Simulation summary

AgGe10O16 [C2] by r2SCAN meta-GGA → net spin moment 0.0 μ_B/atom